Formula & Space group & Functional & ΔE$_f$ [eV atom⁻¹] \\
\hline
orthorhombic La$_2$YHf & Pmmm, orthorhombic & rev-vdW-DF2 & 0.16 \\